Calculated properties

compound & symmetry & case & method & effective mass of electrons [m_0] \\
\hline
In₂GeSiO₇ & Cm & -0.75% biaxial strain in the (001) plane & DFT (LDA) & 0.30 \\